{"compound": "InGaZnO4 (amorphous)", "system": "O atom (bonded to 1 In and 3 Zn; 3.30 Å from the defect) at interstitial H (charge -1; as a hydroxyl; nearest metals Zn at 2.4 Å, Zn at 2.6 Å, In at 2.8 Å, In at 2.8 Å and In at 2.9 Å)", "method": "HSE06 on r2SCAN geometries", "remark": "such values missed their lab check; a learned potential made the glass; it may ionize in a larger cell; metals trap two of the electrons, and in HSE06 such forms are almost never as stable as charge +1", "C_Q(¹⁷O) [MHz]": -1.54}
{"compound": "monoclinic hafnium dioxide", "space_group": "P2_1/c", "system": "N(i)-N(i), C1 geometry, q = 0", "method": "HSE06 at r2SCAN's lattice", "d(N–N) at the defect [Å]": 1.109}
{"compound": "zinc-blende gallium(III) arsenide", "space_group": "F-43m", "system": "Ge(Ga), +1 charge state, 1 × 10²⁰ defects per cm³, excluding phonon scattering by free carriers", "method": "r2SCAN + T-matrix and Boltzmann transport", "remark": "this method missed its lab check on dopants that give free carriers; the defect's scattering is probably a little low", "lattice contribution to thermal conductivity at 300 K including boundary scattering with Lb = 20 nm [W/m-K]": 6.85, "lattice contribution to thermal conductivity at 300 K including boundary scattering with Lb = 100 nm [W/m-K]": 15.5, "lattice contribution to thermal conductivity at 300 K including boundary scattering with Lb = 1000 nm [W/m-K]": 29.3}
{"compound": "polar o-HfO2 with 3.12% of the cations replaced by Ba and 1.56% of the O sites left vacant as compensation", "system": "single-domain (111) epitaxial film at 0% in-plane biaxial strain, single Hf31BaO63 SQS, 1 ∥ long axis, 3 ∥ polarization defined relative to the fluorite phase", "method": "DFT (PBEsol)", "remark": "not checked against measurements", "elastic stiffness coefficient c44 (Voigt notation) [GPa]": 88, "elastic stiffness coefficient c55 (Voigt notation) [GPa]": 85, "elastic stiffness coefficient c66 (Voigt notation) [GPa]": 119}